Calculated properties

MACE-MPA-0 (machine-learned potential) gives a Ni(Si)[0] center in fluorite-type nickel disilicide (Ni-rich environment, 24 atoms per supercell) a defect formation enthalpy ΔH_f of -1.0 eV.
GGA-PBEsol predicts that a Cu(Hg)[0] center in HgCuZr4 (P4/mmm) (relative to the pure elements, supercell of 24 atoms) (remark: doubtful: it includes the strain energy of another functional's geometry) has a defect formation enthalpy ΔH_f of 1.1 eV.
GGA-PBE predicts that a V(Ti)[0] center (next to 3 C and 3 N) in Ti3CN2 (P-3m1) (relative to the pure elements, supercell of 24 atoms) has a defect formation enthalpy ΔH_f of 5.3 eV.
LAK gives a V(Sb)[0] center (site 1 of 3) in BiSb7 (R3m) (Sb-rich environment, 32 atoms per supercell) (remark: doubtful: it includes the strain energy of another functional's geometry) a defect formation enthalpy ΔH_f of 1.3 eV.
LDA gives a Ga(As)[0] center (site 2 of 2) in ordered Ga0.75Al0.25P0.5As0.5 (P3m1) (relative to the pure elements, supercell of 32 atoms) (remark: doubtful: it includes the strain energy of another functional's geometry) a defect formation enthalpy ΔH_f of 1.5 eV.
r²SCAN gives a H(i)[0] center in tetragonal tungsten disilicide ((001) biaxial strain ε = +1%, 27-atom cell, W-rich limit) (remark: doubtful: it includes the strain energy of another functional's geometry) a defect formation enthalpy ΔH_f of 1.5 eV.
GGA-PBEsol gives a V(O)[0] center (5-fold site) in calcium iridate (Cmcm) (relative to the pure elements, supercell of 30 atoms) a defect formation enthalpy ΔH_f of 3.2 eV.
PET-OMAD-S (machine-learned potential) predicts that a Mo(Ti)[0] center in AlMoTi2 (Fm-3m) (relative to the pure elements, supercell of 32 atoms) has a defect formation enthalpy ΔH_f of 0.5 eV.
SevenNet-l3i5 (machine-learned potential) gives a V(As)[0] center (site 1 of 4) in ordered Ga0.75Al0.25As (P3m1) (relative to the pure elements, supercell of 32 atoms) a defect formation enthalpy ΔH_f of 3.3 eV.
GGA-PBEsol gives a V(Ga)[0] center (site 4 of 4) in ordered GaSb0.25As0.75 (P3m1) (relative to the pure elements, supercell of 32 atoms) (remark: doubtful) a defect formation enthalpy ΔH_f of 1.4 eV.
LDA predicts that a V(C)[0] center (site 1 of 2) in carbon (C2/m) (relative to the pure elements, supercell of 36 atoms) (remark: doubtful: it includes the strain energy of another functional's geometry) has a defect formation enthalpy ΔH_f of 8.2 eV.
SevenNet-0 (machine-learned potential) gives a Li(i)[0] center in YLa5O9 (Cm) (relative to the pure elements, supercell of 30 atoms) a defect formation enthalpy ΔH_f of 1.1 eV.